Computed values

Pt_3/θ-TaN(0001)-Ta (clean surface, Ta-terminated) (most stable structure located, not reacted with the substrate) was studied in DFT-PBEsol (remark: the same calculation in r2SCAN+rVV10 missed its lab check; the program warned about an electronic state), where its cluster binding energy per atom with respect to atoms in vacuum (> 0 if bound) equals 7.71 eV.
Within PBEsol ΔSCF on r²SCAN+rVV10 geometries, an S atom (bonded to 2 O) of intact adsorbed SO2 on clean Si(100)-p(2×2) with buckled dimers (0.85 nm⁻² coverage) (remark: not checked against measurements; less sure, as electrons probably drifted into a level that the hole pulls down) is found to have a ΔBE(S 2p3/2) vs. gas-phase SO2 (reference S bonded to 2 O) of -5.14 eV.
Fe_Ga in β-gallium oxide (charge 0, spin 5/2, on the Ga site with 6 O at a mean 2.00 Å, about Cs symmetry, nucleus: Ga with 6 O at 1.94 to 2.07 Å, 3.05 Å from the atom with the most spin, mean of 2 alike) was studied in DD-PBE0 on HSE06 geometries (remark: the isotropic part lacks core polarization), where its A_iso(⁶⁹Ga) equals 3.48 MHz and its ⁶⁹Ga anisotropic hyperfine parameter b (A∥ = a + 2b) equals 0.71 MHz.
Within a collision-limit estimate on r²SCAN-D4//PBE0-D3(BJ), the gas-phase reaction AlCl(NMe2)2 → AlCl(NMe2) + NMe2 (remark: not checked against measurements) is found to have a log10 of an upper bound on the high-pressure rate constant in s⁻¹ at 200 °C of -18.4, a log10 of an upper bound on the high-pressure rate constant in s⁻¹ at 300 °C of -11.7 and a log10 of an upper bound on the high-pressure rate constant in s⁻¹ at 400 °C of -7.1.
Within transition-state theory on r²SCAN+rVV10, one CH4 molecule in hydrogenated amorphous carbon (a-C:H) with 36% H (modelled as C96H54) (at one cell's bottleneck, centred 1.52 Å from the nearest atom of the undisturbed glass, closest contact H to H 1.38 Å) (remark: not checked against measurements; the glass is a bond-switching model; uncertain by an order of magnitude or more; a real film may be far more permeable) is found to have a decadic logarithm of the gas permeability coefficient in mol·m⁻¹·s⁻¹·Pa⁻¹ for that cell at infinite dilution and 25 °C of -81.2, a decadic logarithm of the gas permeability coefficient in mol·m⁻¹·s⁻¹·Pa⁻¹ for that cell at infinite dilution and 200 °C of -57.1 and a decadic logarithm of the gas permeability coefficient in mol·m⁻¹·s⁻¹·Pa⁻¹ for that cell at infinite dilution and 400 °C of -44.9.
Within DFT-r2SCAN, intermetallic Li3Ga2 (space group R-3m) (at the r2SCAN equilibrium geometry) is found to have a vF (Fermi-surface average) of 10.3 ×10⁵ m/s.
Within RPBE on r²SCAN geometries, Ti diffusion via vacancies in nickel monoaluminide (NiAl) (space group Pm-3m) (replacing nickel, with a nickel-site vacancy as its partner) (remark: not checked against measurements; an upper bound; activation energies built on it missed their lab check) is found to have a barrier to long-range 3D migration of 2.47 eV and a peak energy of the highest impurity–vacancy exchange step, measured from the most strongly bound impurity–vacancy pair of 1.33 eV.
An O atom (neighbours Zn at 2.06 Å (which has 5 O), In at 2.15 Å (5 O), In at 2.24 Å (6 O), In at 2.40 Å (5 O); 3.84 Å from the defect) at an O vacancy (charge 0; the missing O was bonded to 4 In; nearest metals In at 1.8 Å, In at 2.0 Å, In at 2.8 Å, In at 2.8 Å and In at 3.7 Å) in amorphous In-Zn mixed oxide with a molar In-to-Zn ratio of 5:1 was studied in HSE06 ΔSCF on r²SCAN geometries (remark: not checked against measurements; a learned potential made the glass; the structure isn't a minimum in HSE06; it may ionize in a larger cell; includes a lasting rearrangement of the glass), where its O 1s XPS binding energy shift vs. the mean over O atoms in the defect-free film equals -0.19 eV.
An O atom (bonded to 2 In and 2 Zn at 1.92 to 2.30 Å) in InGaZnO4 (amorphous, quench rate = 270 K/ps) (quenched, defect-free, sample ID 3) was studied in DFT-r2SCAN (remark: such values missed their lab check; a learned potential made the glass), where its ¹⁷O NMR quadrupolar coupling parameter C_Q equals 0.88 MHz and its quadrupole asymmetry parameter η equals 0.83.
Within B2GP-PLYP-D3(BJ)//ωB97X-D3(BJ), the gas-phase ion-pair formation e⁻ + Ge(NMe2)2 → Ge(NMe2)⁺ + NMe2⁻ + e⁻ (remark: not checked against measurements) is found to have a thermochemical threshold Eth(0 K) of 8.86 eV.
Within r²SCAN+rVV10 with HSE06 band edges, C_W in 2H-tungsten disulfide (space group P63/mmc) (μi = μi(pure element) for every species) (remark: not checked against measurements) is found to have an energy of defect formation with the Fermi level at the gap centre of 7.81 eV and a favored charge state for the Fermi level at the gap center of -1 e.
ZrCp(NMe2)3 adsorbed on bare InP(110) (molecularly adsorbed at 0.68 per nm²) was studied in ωB97M-V//r²SCAN+rVV10 (remark: the same calculation in r2SCAN+rVV10 missed its lab check), where its adsorption energy E_ads (negative = exothermic) equals -1.70 eV.
One Kr atom in amorphous Si2N2O (at one cell's bottleneck, in a ring of 6 Si, 2 N and 4 O atoms, centred 1.98 Å from the nearest atom of the undisturbed glass, closest contact Kr to N 2.44 Å) was studied in r²SCAN on r²SCAN+rVV10 geometries (remark: not checked against measurements; a learned potential made the glass), where its overall permeation barrier along the optimal minimum-energy path (MEP) through the glass, referenced to the isolated gas species equals 5.39 eV and its overall diffusion barrier along the optimal minimum-energy path (MEP) through the glass, referenced to the lowest-energy site equals 5.37 eV.
the reaction 3/4 [Al(N(CH3)2)3]2(g) + IrCl(CO)3(g) → IrAl(s) + 1/2 Al(N(CH3)2)Cl2(g) + 4 CH3NCH2(g) + 3 CO(g) + 2 H2(g) was studied in RPBE//rev-vdW-DF2 (remark: this method missed its lab check, putting depositions too far uphill), where its ΔE_elec of reaction equals 4.44 eV, its reaction free energy at 200 °C with each gas at 1 bar equals -2.05 eV, its reaction free energy at 300 °C with each gas at 1 bar equals -3.21 eV and its reaction free energy at 400 °C with each gas at 1 bar equals -4.37 eV.
the reaction acac* + N2H4* → Hacac* + NH2NH* on Ru(0001) (Hacac: acetylacetone (enol), acac: acetylacetonate) was studied in rev-vdW-DF2 (remark: close to its periodic image, so may depend on the cell's size), where its N-H separation at the saddle point for the dissociating bond equals 1.43 Å, its O-H bond length in the transition state (forming bond) equals 1.16 Å, its ν_imag of the transition state (magnitude, slab frozen) equals 726 cm^-1, its transition-state net Bader charge of the adsorbate equals -1.05 e and its E_ZPE(TS) − E_ZPE(IS) equals -0.13 eV.
MeSO3H adsorbed on bare Co(0001) (coverage 1.19 per nm², intact) was studied in r²SCAN+rVV10 (remark: this method missed its lab check; at best metastable, as a reacted form is lower in r2SCAN+rVV10), where its adsorption energy E_ads (negative = exothermic) equals -0.85 eV.
Within rev-vdW-DF2, Mo(111) with adsorbed SiHF2 is found to have a net charge of the adsorbed species by Bader analysis of -0.85 e, a ΔΦ_ads at an area of 1.2 nm² per adsorbate of 0.24 eV and a highest harmonic vibrational frequency of the adsorbate of 1425 cm^-1.
Within RPBE on rescaled rev-vdW-DF2 geometries, a substitutional nitrogen impurity on a host site 2.2 Å below the stepped (211) face of iridium (N displaced from the lattice site after relaxation) (remark: the same calculation in rev-vdW-DF2 missed its lab check on pure metals; metastable, as the impurity lies over 1 eV lower away from the site) is found to have an E_form(N_Ir) with respect to NH3(g) − 3/2 H2(g) and solid Ir of 4.11 eV and a segregation energy relative to the equivalent site 4.6 Å below the surface (negative if this site is favored) of -0.64 eV.
Within ωB97M-V//ωB97X-D3(BJ), gaseous Hf(NMe2)3(NEtMe) (name: tris(dimethylamido)(ethylmethylamido)hafnium) (remark: not checked against measurements; the ion is at best metastable) is found to have an adiabatic electron affinity (AEA) of -0.72 eV and an anion vertical detachment energy of 0.42 eV.
A C atom (bonded to 3 H and C; one of 2 alike) of intact adsorbed acetone on hydroxylated monoclinic HfO2(-111) surface (2.3 terminal OH/nm², 2.3 bridging OH/nm²) (0.76 nm⁻² coverage) was studied in r²SCAN ΔSCF on r²SCAN+rVV10 geometries (remark: not checked against measurements; a bond of the surface opens), where its core-level C 1s binding-energy shift (relative to C bonded to 3 H and C in gaseous acetone) equals -1.17 eV, its initial-state part of the C 1s shift (relative to C bonded to 3 H and C in gaseous acetone) equals 0.08 eV and its final-state (screening) part of the C 1s shift (relative to C bonded to 3 H and C in gaseous acetone) equals -1.25 eV.
Within RPBE//r²SCAN+rVV10, a neutral P atom on Si's site in Cl-terminated Si(110) (1.25 nm² supercell) (remark: r2SCAN+rVV10 missed its lab check; includes the strain of a crowded layer) is found to have an E_seg(6→surface), negative = favourable of 0.21 eV, a segregation energy from the sixth atomic layer to the second atomic layer, negative if favourable of -0.04 eV, a ΔE_seg(L6→L3), negative for favourable segregation of 0.04 eV, a ΔE_seg (L6 → L4), <0 favourable of 0.01 eV and a segregation energy from the sixth atomic layer to the top atomic layer, with that site's Cl gone to the gas as ½ Cl2 (negative if favourable) of -0.46 eV.
a lone rhodium adatom at an A step on Rh(111) whose edge has tantalum in every second site was studied in DFT-PBEsol (remark: the same calculation in r2SCAN+rVV10 missed its lab check on barriers; the added element's arrangement is assumed), where its energy barrier for adatom hops across the upper terrace equals 0.232 eV, its step-edge diffusion barrier (hopping along the step's foot) equals 1.000 eV, its hopping barrier for interlayer transport down the step, measured from the upper-edge site equals 0.661 eV, its ESB for a descending hop (descent transition state relative to terrace transition state) equals -0.222 eV, its energy barrier for an adatom at the upper step edge to descend by exchange with a step-edge atom equals 0.466 eV and its ΔEES for the exchange mechanism, ETS(descent) − ETS(terrace) equals -0.417 eV.
gaseous SnCl2I (name: dichloroiodotin) was studied in ωB97X-D3(BJ), where its harmonic normal-mode frequency no. 1 of 6 counted from the lowest equals 71 cm^-1, its harmonic normal-mode frequency no. 2 of 6 counted from the lowest equals 90 cm^-1, its harmonic normal-mode frequency no. 3 of 6 counted from the lowest equals 114 cm^-1, its harmonic normal-mode frequency no. 4 of 6 counted from the lowest equals 217 cm^-1, its harmonic normal-mode frequency no. 5 of 6 counted from the lowest equals 374 cm^-1 and its harmonic normal-mode frequency no. 6 of 6 counted from the lowest equals 380 cm^-1.
the CH2CHCCH adsorbate on a Mo/Si-terminated (110) slab of tetragonal MoSi2 was studied in optB88-vdW//rev-vdW-DF2 (remark: the same calculation in rev-vdW-DF2 missed its lab check), where its E_ads (negative if bound) equals -3.27 eV and its formation energy ΔEf with respect to gaseous CH4 and H2 equals 3.53 eV.
Within PBE0-D3(BJ)//ωB97X-D3(BJ), the gas-phase dissociative ionization e⁻ + AlMe(iPr) → AlMe + iPr⁺ + 2 e⁻ (remark: not checked against measurements) is found to have a thermochemical threshold Eth(0 K) of 8.85 eV.
Within DD-PBE0, one absorbed water molecule (undissociated or split into a hydroxyl pair) in an amorphous oxide with cation ratio In:Ga:Zn = 2:3:1 (at a site beside a void where it rests at charge 0 as two hydroxyls, with O bonded to Zn at 2.03 Å, In at 2.17 Å, In at 2.49 Å, and O bonded to Zn at 2.00 Å, In at 2.18 Å, In at 2.29 Å) (remark: a learned potential made the glass; not checked against measurements, and a related check on crystals missed; one site in one model) is found to have a dissociation energy ΔE_diss (intact molecule → two hydroxyls) of -0.79 eV.
a perfect crystal of C11b WSi2 (T = 0 K, pulled ⊥ (101), fixed transverse lattice, no shear, minimal cell (no slip possible), σ > 0 in tension) was studied in DFT-PBEsol, where its normal stress σn (ε = 18%) equals 42.4 GPa, its normal stress σn (ε = 21%) equals 43.5 GPa, its normal stress σn (ε = 24%) equals 43.6 GPa, its normal stress σn (ε = 24.75%) equals 43.5 GPa, its normal stress σn (ε = 25.5%) equals 43.3 GPa and its normal stress σn (ε = 27%) equals 42.7 GPa.
Within transition-state theory on optB88-vdW//r²SCAN+rVV10, MoCl5 adsorbed on a full inhibitor layer of trichloro(propyl)silane (bound by Si(nPr)Cl3 → SiC3H7Cl2* + Cl*; 1.7 per nm²) on bare TiN(100) (1.78 nm² cell, gas at 10 Pa) (remark: not checked against measurements; with estimated vibrations) is found to have a log₁₀ of the equilibrium fractional surface coverage of the undissociated molecule at 400 °C, reactions excluded of 0.0.
Within ωB97M-V//ωB97X-D3(BJ), gaseous TaCl4(NHMe) (name: tetrachloro(methylamido)tantalum) is found to have a Ta 5d character of the excess-electron orbital in the relaxed anion of 73 %, a Cl 3p character of the excess-electron orbital in the relaxed anion of 16 %, a proportion of the added electron's orbital lying outside the occupied shells of the free atoms at the optimized anion geometry of 6 % and an rms radius of the anion orbital holding the extra electron after geometry relaxation of 1.7 Å.
the gas-phase dissociative electron attachment e⁻ + EtOH → C2H5 + OH⁻ (parent molecule: ethanol) was studied in PBE0-D3(BJ)//ωB97X-D3(BJ) (remark: not checked against measurements), where its thermochemical threshold Eth(0 K) equals 2.26 eV.
SiH3OH on CsCl-type RuSi(110) terminated by both Ru and Si was studied in rev-vdW-DF2, where its minimum bond length from adsorbed-species silicon to surface ruthenium equals 2.46 Å, its minimum bond length from adsorbed-species hydrogen to surface ruthenium equals 1.67 Å, its adsorbate O–H bond length equals 0.97 Å, its adsorbate O–Si bond length equals 1.65 Å and its max. Si-H bond length (adsorbate) equals 1.84 Å.
Within binary-encounter-Bethe (BEB) theory on Hartree-Fock orbitals with an ωB97M-V threshold, gaseous Zr(NEtMe)2 (name: bis(ethylmethylamido)zirconium) (remark: not checked against measurements; Hartree-Fock's electronic state may differ from DFT's; a ground state's spin is unsure; spin-contaminated) is found to have a k_ion (Maxwellian electrons, kBT = 2 eV) of 2.9e-15 m³/s, a k_ion (Maxwellian electrons, kBT = 3 eV) of 1.2e-14 m³/s, a k_ion (Maxwellian electrons, kBT = 5 eV) of 5.1e-14 m³/s and a k_ion (Maxwellian electrons, kBT = 10 eV) of 2.1e-13 m³/s.